indium tantalum tungsten selenide (InTa2WSe6) [P-6], (0001) slab; r2SCAN+rVV10; WF 4.42 eV
zirconium platinum germanide (ZrPtGe) [Pnma], (1 0 1) slab; DFT (r2SCAN); WF 3.84 eV
Bi13Te12Se4Cl8 [R-3m], (0001) slab; rev-vdW-DF2; WF 6.87 eV
strontium molybdenum nitride (SrMoN2) [P6_3/mmc], (10-12) slab; DFT (r2SCAN); WF 2.76 eV
Zr2O3 [P42/nmc], (203) surface; DFT (r2SCAN); WF 3.44 eV
Sc2Fe3Co [P4332], (100) surface; DFT (r2SCAN); WF 3.51 eV
Ti9K4Sb6Te6 [R-3m], (0001) slab; r2SCAN+rVV10; WF 2.84 eV
yttrium magnesium silicide (Y4Mg3Si2) [P2/m], (0 1 2) slab; DFT (r2SCAN); WF 3.45 eV
Ni4B3 [Pnma], (013) surface, no spin; DFT-PBEsol; WF 5.21 eV
Zr-W-Re compound Zr2W3Re [R-3m], (10-11) slab; DFT (r2SCAN); WF 2.96 eV
Mg-Zr compound Mg2Zr [P-3m1], (0001) slab; DFT-PBEsol; WF 3.96 eV
Ti-Pt-Zn compound TiPt2Zn [Pmmn], (0 0 1) slab; DFT (r2SCAN); WF 4.65 eV
η2-AlCu, (5 1 -1) slab; RPBE; WF 4.48 eV
hafnium zirconium nitride (Hf2Zr3N4) [P-3m1], (10-12) slab; DFT (r2SCAN); WF 2.84 eV
potassium lanthanum telluride (KLa2Te3) [P-3m1], (0001) slab; r2SCAN+rVV10; WF 1.02 eV
Y-Ag-Al compound Y3Ag2Al7 [R-3m], (01-12) slab; DFT (r2SCAN); WF 3.82 eV